Computed values

crystal	case	theory	remark	harmonic wavenumber (intensity-weighted mean) [cm-1]
SiO2(101) (α-cristobalite, 4.9 single silanols/nm²)	band of the bend of OH bonded to Si (mixed with the Si-O stretch of OH bonded to Si; motion of the slab's own bonds; the higher in wavenumber of 2 such; 3 modes per cell) at the reacting site before the step O-SiMe3* + Si2Cl6 → O-Si(SiCl3)Cl2* + SiMe3Cl (earlier: SiMe3(NMe2) binds at O-H and loses NMe2 as HNMe2; SiCl3 = trichlorosilyl), simulation cell of 1.6 nm²	r²SCAN+rVV10	such values missed their lab check in r2SCAN+rVV10	981